When a surface O atom (bonded to 2 Hf, and to Si of the adsorbate; 0.1 Å above the adsorbate-free surface's top heavy atom) beside the adsorbed product of the step SiH2(NEt2)2 → SiH2(NEt2)* + NEt2* on bare monoclinic HfO2(-111) (coverage 0.76 per nm²) is calculated with r2SCAN on r2SCAN+rVV10 geometries (remark: the product may have lower forms), the Bader effective charge of oxygen in the ground state is -1.51 e and the final-state Bader charge of O, including the core-hole charge is -0.88 e.
We ran r2SCAN on a $\mathrm{Pd_{Ti}}$ center in tetragonal SrTiO$_3$ [I4/mcm] (charge 0, atom: O with 1 Ti at 1.94 Å, 1 Pd at 1.98 Å and 4 Sr at 2.65 to 2.86 Å, 2.0 Å from the defect) and found that its ground-state partial charge on oxygen from Bader analysis is -1.17 e and its defect-induced change in the Bader charge on oxygen is 0.14 e.
When a surface O atom (bonded to H and 2 Al; level with the adsorbate-free surface's top heavy atom) beside reacted EtSH (split into C2H5S (on Al) and H (on O)) on bare amorphous Al2O3 (coverage 0.90 per nm²) is calculated with r2SCAN on r2SCAN+rVV10 geometries (remark: one small patch, and a learned potential made the glass; other products may be lower), the Bader effective charge of oxygen in the ground state is -1.47 e and the final-state Bader charge of O, including the core-hole charge is -0.91 e.
We ran r2SCAN on r2SCAN+rVV10 geometries on an O atom (bonded to C, and to Ge of the surface) of intact adsorbed CF3COOH on Ge(100)-p(2×2) (clean, buckled dimers) (coverage 0.78 per nm²) and found that its Bader effective charge of oxygen in the ground state is -1.17 e, its final-state Bader charge of O, including the core-hole charge is -0.71 e and its adsorbate's uptake of Bader electrons in response to core ionisation (overstates the charge transfer) is 0.46.
When a surface O atom (bonded to Si, and to Sb of the adsorbate; 0.4 Å below the adsorbate-free surface's top heavy atom) beside the adsorbed product of the step O-H* + SbBr3 → O-SbBr2* + HBr on SiO$_2$(101) (α-cristobalite, single SiOH: 4.9 nm⁻²) (coverage 0.61 per nm²) is calculated with r2SCAN on r2SCAN+rVV10 geometries (remark: the product may have lower forms), the Bader effective charge of oxygen in the ground state is -1.47 e.
We ran r2SCAN on r2SCAN+rVV10 geometries on a surface O atom (bonded to H and 3 La, and to Hf of the adsorbate; donating an H bond to N; 0.2 Å below the adsorbate-free surface's top heavy atom) beside the adsorbed product of the step O-Hf(NEtMe)3* + H2O → O-Hf(NEtMe)2(OH)* + HNEtMe (earlier: Hf(NEtMe)4 binds at O-H and loses NEtMe as HNEtMe) on La$_2$O$_3$(0001) (hexagonal, hydroxylated, 10.0 OH/nm²) (coverage 0.83 per nm²) (remark: one of several forms of this termination; the surface is metastable, as it has a lower form; the product may have lower forms; a little less sure, as it converged slowly) and found that its final-state Bader charge of O, including the core-hole charge is -0.88 e.
We ran r2SCAN on the ($\mathrm{In_{Ga}}$ + $\mathrm{V_{Ga}}$) complex in beta-Ga$_2$O$_3$ [C2/m] (charge -3, on the Ga site with 4 O at 1.84 to 1.87 Å, the Ga site with 4 O at 1.84 to 1.87 Å, the Ga site with 4 O at 1.84 to 1.87 Å and the Ga site with 6 O at 1.94 to 2.08 Å) and found that its atoms-in-molecules (AIM) charge of one oxygen atom 2.8 Å from the defect's center is -1.29 e, its O Bader charge averaged over 2 atoms located 3.0 Å from the center of the defect is -1.30 e, its O Bader charge averaged over 2 atoms located 3.4 Å from the center of the defect is -1.30 e, its atoms-in-molecules (AIM) charge of one oxygen atom 3.9 Å from the defect's center is -1.29 e, its atoms-in-molecules (AIM) charge of one oxygen atom 5.0 Å from the defect's center is -1.27 e and its atoms-in-molecules (AIM) charge of one oxygen atom 5.5 Å from the defect's center is -1.27 e.
We ran r2SCAN on the ($\mathrm{F_{O}}$ + $\mathrm{Si_{Ge}}$) complex in tetragonal GeO$_2$ (charge +1) and found that its O Bader charge averaged over 4 atoms located 1.9 Å from the center of the defect is -1.41 e, its atoms-in-molecules (AIM) charge of one oxygen atom 2.7 Å from the defect's center is -1.43 e, its Ge Bader charge averaged over 2 atoms located 2.8 Å from the center of the defect is 2.59 e, its Ge Bader charge averaged over 2 atoms located 2.9 Å from the center of the defect is 2.57 e, its O Bader charge averaged over 2 atoms located 3.1 Å from the center of the defect is -1.28 e and its O Bader charge averaged over 4 atoms located 3.3 Å from the center of the defect is -1.29 e.
We ran r2SCAN on the ($\mathrm{Zr_{Sc}}$ + $\mathrm{V_{O}}$) complex in cubic Sc$_2$O$_3$ [Ia-3] (charge -1, on the Sc site with 6 O at 2.08 to 2.16 Å) (remark: the vacancy's electrons may be shared out unevenly) and found that its atoms-in-molecules (AIM) charge of one oxygen atom 2.2 Å from the defect's center is -1.40 e, its atoms-in-molecules (AIM) charge of one oxygen atom 2.3 Å from the defect's center is -1.41 e, its atoms-in-molecules (AIM) charge of one scandium atom 2.6 Å from the defect's center is 1.89 e, its atoms-in-molecules (AIM) charge of one oxygen atom 2.6 Å from the defect's center is -1.39 e, its atoms-in-molecules (AIM) charge of one scandium atom 2.7 Å from the defect's center is 1.78 e and its atoms-in-molecules (AIM) charge of one oxygen atom 2.8 Å from the defect's center is -1.38 e.
We ran r2SCAN on r2SCAN+rVV10 geometries on a surface O atom (bonded to Zr, and to Ta of the adsorbate; 0.3 Å above the adsorbate-free surface's top heavy atom) beside the adsorbed product of the step O-H* + TaCl5 → O-TaCl4* + HCl on hydroxyl-covered monoclinic ZrO$_2$(-111) with a bridging OH density of 4.5 × 10¹⁴ cm⁻² (coverage 0.75 per nm²) (remark: the product may have lower forms) and found that its Bader effective charge of oxygen in the ground state is -1.07 e and its final-state Bader charge of O, including the core-hole charge is -0.68 e.
We ran r2SCAN on N on O's site next to a vacancy of Y in cubic Y2O3 [Ia-3] (charge +2, on the Y site with 6 O at 2.25 to 2.33 Å, atom: O with 1 N at 1.27 Å and 3 Y at 2.53 to 2.83 Å, 1.3 Å from the defect) and found that its ground-state partial charge on oxygen from Bader analysis is -0.74 e and its defect-induced change in the Bader charge on oxygen is 0.73 e.
When migration of the oxygen interstitial in Ti$_3$SiC$_2$ [P6$_3$/mmc] (at rest O takes a site of C and pushes that atom out, at the highest saddle for diffusion in three dimensions, O next to 1 C and 4 Ti) is calculated with r2SCAN, the Bader charge on O is -1.08 e and the Bader atomic volume of oxygen is 7.3 Å3.
We ran r2SCAN on an O atom (bonded to 2 Hf at 2.10 to 2.11 Å and 2 Mo at 2.12 to 2.18 Å; 2.6 Å from the defect's centre; 1.7 Å into the monoclinic HfO2(010) from the electrode's outer plane) at interstitial O (1.5 Å outside the electrode's outer plane) in a stack of monoclinic HfO2(010) between Mo(110) electrodes with 5.6 more O per nm² (remark: one small model of the interface) and found that its Bader atomic charge Q$_B$(O) in the electronic ground state is -1.28 e and its increase in electron population on the core-hole atom from states within about 1 eV of the Fermi energy is -0.02.
We ran r2SCAN on r2SCAN+rVV10 geometries on a surface O atom (bonded to H and In, and to Mg of the adsorbate; 0.7 Å above the adsorbate-free surface's top heavy atom) beside the adsorbed product of the step O-H* + MgCp2 → O-Mg(C5H5)* + CpH on hydroxyl-terminated bixbyite In$_2$O$_3$(111) with 3.4 bridging OH groups per square nanometer (coverage 0.56 per nm²) (remark: the product may have lower forms) and found that its Bader effective charge of oxygen in the ground state is -1.39 e and its final-state Bader charge of O, including the core-hole charge is -0.83 e.
We ran r2SCAN on a $\mathrm{Ag_{Hf}}$ center in ordered Hf$_{0.5}$Zr$_{0.5}$O$_2$ [Pc] (polar orthorhombic phase, Hf and Zr in alternate (001) planes, charge -1, atom: O with 1 Ag at 2.02 Å, 1 Hf at 2.14 Å and 1 Zr at 2.17 Å, 2.0 Å from the defect) and found that its ground-state partial charge on oxygen from Bader analysis is -1.13 e and its defect-induced change in the Bader charge on oxygen is 0.19 e.
We ran r2SCAN on r2SCAN+rVV10 geometries on a surface O atom (bonded to Ti, and to Ti of the adsorbate; 0.4 Å above the adsorbate-free surface's top heavy atom) beside the adsorbed product of the step O-TiCl3* + H2O → O-TiCl2(OH)* + HCl (earlier: TiCl4 binds at O-H and loses Cl as HCl) on hydroxylated anatase TiO$_2$(001) surface (4.7 terminal OH/nm²) (coverage 0.78 per nm²) (remark: the real surface's full reconstruction is left out; the product may have lower forms) and found that its Bader effective charge of oxygen in the ground state is -1.06 e and its final-state Bader charge of O, including the core-hole charge is -0.69 e.
When an O atom (bonded to C and Si; one of 2 alike) of intact adsorbed Si(OEt)4 on O(2×1)/Mo(110) with threefold-hollow adsorption at θ_O = 0.5 (coverage 0.89 per nm²) is calculated with r2SCAN on r2SCAN+rVV10 geometries (remark: at best metastable, as a reacted form is lower; the hole is probably overscreened in this small cell), the final-state Bader charge of O, including the core-hole charge is -0.79 e and the adsorbate's uptake of Bader electrons in response to core ionisation (overstates the charge transfer) is 0.28.
When the ($\mathrm{Mg_{Al}}$ + $\mathrm{V_{O}}$) complex in rhombohedral perovskite LaAlO$_3$ (charge +1) is calculated with r2SCAN, the O Bader charge averaged over 4 atoms located 2.1 Å from the center of the defect is -1.52 e, the La Bader charge averaged over 2 atoms located 2.9 Å from the center of the defect is 2.13 e, the atoms-in-molecules (AIM) charge of one oxygen atom 2.9 Å from the defect's center is -1.52 e, the La Bader charge averaged over 2 atoms located 3.0 Å from the center of the defect is 2.13 e, the atoms-in-molecules (AIM) charge of one aluminum atom 3.1 Å from the defect's center is 2.48 e and the atoms-in-molecules (AIM) charge of one oxygen atom 3.2 Å from the defect's center is -1.57 e.
We ran r2SCAN on an O atom (bonded to 2 Hf at 2.07 to 2.26 Å and 2 Zr at 2.22 Å; 3.2 Å from the defect's centre; 3.7 Å into the orthorhombic Hf0.5Zr0.5O2 from the electrode's outer plane that the polarization points towards) at an O vacancy (4.4 Å into the orthorhombic Hf0.5Zr0.5O2 from the electrode's outer plane that the polarization points towards) in a stack of TiN(111)/orthorhombic Hf$_{0.5}$Zr$_{0.5}$O$_2$/TiN(111) stack (remark: one small model of the interface; the stack's own moments are left out) and found that its Bader atomic charge Q$_B$(O) in the electronic ground state is -1.39 e.
We ran r2SCAN on the ($\mathrm{Si_{Hf}}$ + $\mathrm{V_{O}}$) complex in zircon-type HfSiO$_4$ (charge +2) and found that its Bader charge of one O atom 4.9 Å from the defect center (higher value of the 2 types at that distance) is -1.44 e.
We ran r2SCAN on r2SCAN+rVV10 geometries on an O atom (bonded to C, and to 2 Cu of the surface; one of 2 alike) of intact adsorbed Mo(CO)6 on bare Cu(100) (coverage 0.99 per nm²) (remark: at best metastable, as a reacted form is lower) and found that its Bader effective charge of oxygen in the ground state is -1.16 e, its final-state Bader charge of O, including the core-hole charge is -0.79 e and its adsorbate's uptake of Bader electrons in response to core ionisation (overstates the charge transfer) is 0.96.
When an O atom (in C3CoNO4; bonded to C and Co) of reacted Co(CO)3(NO) (split into C2CoNO3 (on Ir) and CO (on Ir and O)) on Ir(111), with a quarter layer of O in fcc hollows (2×2) (coverage 0.98 per nm²) is calculated with r2SCAN on r2SCAN+rVV10 geometries (remark: other products may be lower), the Bader effective charge of oxygen in the ground state is -1.13 e, the final-state Bader charge of O, including the core-hole charge is -0.73 e and the adsorbate's uptake of Bader electrons in response to core ionisation (overstates the charge transfer) is 0.86.
When an O atom (in O3Ru; bonded to Ru) of reacted RuO4 (split into O2Ru (on Ge and Si), O (on Ge and Si) and O (on Si)) on Cl-terminated Si$_{0.5}$Ge$_{0.5}$(100)-(2×1) (one Cl per dimer atom) (coverage 0.82 per nm²) is calculated with r2SCAN on r2SCAN+rVV10 geometries (remark: one random arrangement of the alloy; other products may be lower), the Bader effective charge of oxygen in the ground state is -0.57 e.
When a surface O atom (bonded to H and Zn, and to Ga of the adsorbate; 0.6 Å above the adsorbate-free surface's top heavy atom) beside the adsorbed product of the step O-H* + GaCl3 → O-GaCl2* + HCl on hydroxylated wurtzite ZnO(0001) (5.6 bridging OH/nm²) (coverage 0.92 per nm²) is calculated with r2SCAN on r2SCAN+rVV10 geometries (remark: the slab has an unscreened polarization field; the product may have lower forms), the Bader effective charge of oxygen in the ground state is -1.29 e and the final-state Bader charge of O, including the core-hole charge is -0.81 e.
When an O atom (bonded to C and Si; O-C 1.47 Å, O-Si 1.66 Å) of intact adsorbed Si(OEt)4 on pristine Al(111) (coverage 0.91 per nm²) is calculated with r2SCAN on r2SCAN+rVV10 geometries, the Bader effective charge of oxygen in the ground state is -1.44 e.
When an O atom (bonded to O, and to As of the surface) of intact adsorbed O3 on bare In0.5Ga0.5As(110) (coverage 0.69 per nm²) is calculated with r2SCAN on r2SCAN+rVV10 geometries (remark: the alloy is an ordered stand-in; at best metastable, as a reacted form is lower), the Bader effective charge of oxygen in the ground state is -0.53 e.
We ran r2SCAN on r2SCAN+rVV10 geometries on an O atom (bonded to H and O, and to Ga of the surface) of intact adsorbed H2O2 on bare GaAs(110) (coverage 0.74 per nm²) (remark: at best metastable, as a reacted form is lower) and found that its Bader effective charge of oxygen in the ground state is -0.71 e.
We ran r2SCAN on an extra O atom in amorphous W64B20N16 (in one cell, at the most stable site, with nearby atoms W 1.99, W 2.19, W 2.21, W 2.27 Å away) (remark: a most stable site has a host atom moved to another place, and a lower one may have been missed; a learned potential made the glass) and found that its O Bader charge is -1.21 e, its rough estimate of the partial volume of oxygen is 4.3 Å3 and its max. host atom displacement (N moves most) is 2.44 Å.